Mo2STe3 (space group P-6m2), Nb substituting for Mo (site 1 of 3), 1 in 12 by r2SCAN (remark: doubtful) → net magnetic moment of the simulation cell (spin only) 0.154 μB, maximum local spin moment 0.054 μB